compound & space group & system & functional & remark & lattice constant a [Å] & lattice constant b [Å] & lattice constant c [Å] & mean distance from the doped site to its 6 nearest neighbours [Å] & change in volume per atom [%] \\
\hline
La2NiPtO6 & C2/m & Cr substituting for Ni, 1 in 4 & DFT-r2SCAN & not the ground state & 9.701 & 5.519 & 5.678 & 1.990 & 0.178 \\